Crystal & Space group & System & Method & Result \\
\hline
YAl₂N₃ & Immm, no. 71 & - & r2SCAN meta-GGA & lowest optical phonon at the zone centre (negative if imaginary) -244.9 cm⁻¹ \\
ordered Mg₀.₅Zn₀.₅O & P-4m2, no. 115 & - & PET-MAD-S 1.6 (machine-learned potential) & lowest optical phonon at the zone centre (negative if imaginary) 188.4 cm⁻¹ \\
ScV2N2Br & P-6m2 & - & DFT (PBEsol) & lowest optical phonon at the zone centre (negative if imaginary) 63.15 cm⁻¹ \\
BaMoSe₄ & I4₁/a, no. 88 & - & WC & lowest optical phonon at the zone centre (negative if imaginary) -31.32 cm⁻¹ \\
Al₄TeSe₂S & P3m1, no. 156 & - & SevenNet-l3i5+D3(BJ) (machine-learned potential) & lowest optical phonon at the zone centre (negative if imaginary) 19.32 cm⁻¹ \\
Zr₅SnN₆ & C2/m, no. 12 & - & PET-OMat-S (machine-learned potential) & lowest optical phonon at the zone centre (negative if imaginary) 86.81 cm⁻¹ \\
In2GaAsSb2 & P3m1 & at 3 GPa & DFT-LDA & lowest optical phonon at the zone centre (negative if imaginary) 29.83 cm⁻¹ \\
Cd₃Hg₂S₃Se₂ & R3m, no. 160 & - & DFT (PBE) & lowest optical phonon at the zone centre (negative if imaginary) 18.99 cm⁻¹ \\
GaSc₃O₆ & R-3, no. 148 & - & DFT (PBE) & lowest optical phonon at the zone centre (negative if imaginary) 159.7 cm⁻¹; mean electronic relative permittivity 4.513; long-wavelength refractive index (mean over directions) 2.124; birefringence (extraordinary less ordinary index) -0.110 \\
BiMoN₃ & P4mm, no. 99 & - & PET-OMat-S (machine-learned potential) & lowest optical phonon at the zone centre (negative if imaginary) 42.79 cm⁻¹ \\
In₂Ca₂AsSb & P4mm, no. 99 & - & PET-OMAD-S (machine-learned potential) & lowest optical phonon at the zone centre (negative if imaginary) 25.83 cm⁻¹ \\
PdP₂ & C2/c, no. 15 & +0.5% biaxial strain in the (001) plane & PET-OMat-S (machine-learned potential) & lowest optical phonon at the zone centre (negative if imaginary) 125.4 cm⁻¹ \\
Sc3InO4Se2 & Amm2 & - & MACE-MPA-0 (machine-learned potential) & lowest optical phonon at the zone centre (negative if imaginary) -50.63 cm⁻¹ \\
BaAl₂RuO₆ & R32, no. 155 & - & MACE-MPA-0 (machine-learned potential) & lowest optical phonon at the zone centre (negative if imaginary) -268.4 cm⁻¹ \\
BaAlSi & P-6m2, no. 187 & - & DFT (PBEsol) & lowest optical phonon at the zone centre (negative if imaginary) 114.5 cm⁻¹ \\
α-PbO2-type SnO₂ & - & - & DFT (PBE) & lowest optical phonon at the zone centre (negative if imaginary) 133.7 cm⁻¹ \\